At the harmonic transition-state theory on rev-vdW-DF2 level, the dissociation of adsorbed HCHO into adsorbed CH2 and O on Ir(111) at an EtCp precoverage of 1.9 nm⁻² (in-plane cell area 1.61 nm²) (remark: this method missed its lab check on clean surfaces' barriers; any barrier to entering the layer is left out) shows a log10(reaction probability per collision from the gas) at 300 °C, site blocking by the layer ignored of -4.2.
According to harmonic transition-state theory on RPBE//rev-vdW-DF2, the reaction Ru(C2H5)Cp(CO)2* → Ru(C2H5)Cp(CO)* + CO* on Ru(10-15) precovered with 4.1 C2H5 per nm² (in-plane cell area 1.69 nm²) (remark: any barrier to entering the layer is left out; may be too fast, as any rise to the separated fragments isn't counted) has a log10(reaction probability per collision from the gas) at 300 °C, site blocking by the layer ignored of -18.3.